{"compound": "Zr4W3Mo3Si2", "space_group": "P-6m2", "method": "r2SCAN", "bulk modulus [GPa]": 195}
{"compound": "BiSiS3", "space_group": "R-3", "system": "(0001) surface", "method": "r²SCAN+rVV10", "surface energy [J/m2]": 0.13}
{"compound": "TaIrB3", "space_group": "Cmcm", "method": "r2SCAN", "shear modulus [GPa]": 160, "Young's modulus [GPa]": 412}
{"compound": "TiPt5Cu4", "space_group": "Cmmm", "method": "r2SCAN", "shear modulus [GPa]": 86, "Young's modulus [GPa]": 228}
{"compound": "Sc2InGa2", "space_group": "P4/mbm", "method": "r2SCAN", "density [g/cm³]": 5.77, "energy above competing phases [meV/atom]": -31, "cohesive energy [eV/atom]": 3.87, "states at Fermi level [per eV per atom]": 0.55}
{"compound": "Hf11Au6N6", "space_group": "Pmmn", "system": "(001) surface", "method": "r2SCAN", "adsorption energy of whole H2O in r2SCAN [eV]": -0.37}
{"compound": "Ac2AlP3", "space_group": "Pnma", "method": "r2SCAN", "shear modulus [GPa]": 43, "Young's modulus [GPa]": 107}
{"compound": "LuOI", "space_group": "P4/nmm", "method": "HSE06", "computed band gap [eV]": 4.20}
{"compound": "Ca6ZrO8(130) slab", "space_group": "Cmc21", "method": "r2SCAN", "adsorption energy of whole CH4 in r2SCAN [eV]": -0.19}
{"compound": "Zr2Zn3", "space_group": "I4/mmm", "system": "(001) surface, slab: large", "method": "RPBE", "adsorption energy of H by RPBE [eV]": -0.03, "adsorption energy of OH by RPBE [eV]": -0.14, "adsorption energy of H less that of OH by RPBE [eV]": 0.11}
{"compound": "CsTa2Se4", "space_group": "Pmmn", "method": "r2SCAN", "energy of formation [eV/atom]": -1.15}
{"compound": "Rh2IrS4(001) slab", "space_group": "C2/m", "method": "r²SCAN+rVV10", "surface energy [J/m2]": 1.33}
{"compound": "Sn13Ge4", "space_group": "Fd-3m", "method": "HSE06", "computed band gap [eV]": 0.91}
{"compound": "Sr3Al2O3(BO3)2", "space_group": "P-3m1", "method": "r2SCAN", "volume [Å³/atom]": 11.0}
{"compound": "kesterite Cu2BeSnS4(100) slab", "method": "r2SCAN", "surface energy [J/m2]": 0.87}
{"compound": "SbO(AsO4)", "space_group": "P212121", "method": "r2SCAN", "energy of formation [eV/atom]": -1.39}
{"compound": "niobium nitride", "space_group": "Fm-3m", "method": "r2SCAN", "net moment [μB/atom]": 0.00}
{"compound": "Au3Zn", "space_group": "Cmce", "system": "(310) surface", "method": "r2SCAN", "work function [eV]": 4.95}
{"compound": "FeAl3Si2(110) slab", "space_group": "Pbcn", "system": "non-spin-polarized", "method": "r2SCAN", "surface energy [J/m2]": 1.32}
{"compound": "Be2Sn3Se3S3Cl4", "space_group": "P-1", "system": "(101) surface", "method": "r2SCAN", "surface energy [J/m2]": 0.15}
{"compound": "KHf2S4(101) slab", "space_group": "Pnma", "method": "r2SCAN", "surface energy [J/m2]": 0.54}
{"compound": "Ti4Co2Ge3", "space_group": "Amm2", "system": "neutral Ti vacancy, Ti-rich", "method": "r2SCAN", "defect formation energy [eV]": 1.58}
{"compound": "BaVO3Cl", "space_group": "Pnma", "method": "r²SCAN+rVV10", "density [g/cm³]": 4.50, "energy above competing phases [meV/atom]": -34, "cohesive energy [eV/atom]": 5.78}
{"compound": "W3Al", "space_group": "P4/mmm", "system": "(102) surface", "method": "r2SCAN", "work function [eV]": 4.71}